r²SCAN+rVV10 predicts that SnGeBi4Te8 (space group C2/m, #12) (-2.25% biaxial strain in the (001) plane) has a density of states within about 0.4 eV of the Fermi level of 0.422 states/eV per atom.
GGA-PBE predicts that ordered Mg0.5Hg0.5O5 (space group C2/m, #12) has a volume of 12 Å³/atom.
rev-vdW-DF2 gives Al2NP (space group P-6m2, #187) a hole mass (harmonic mean over directions) of 1.312 m_e.
SevenNet-l3i5 (machine-learned potential) predicts that ordered Cd0.25Zn0.75Te (space group P-43m, #215) has a bulk modulus of 42 GPa.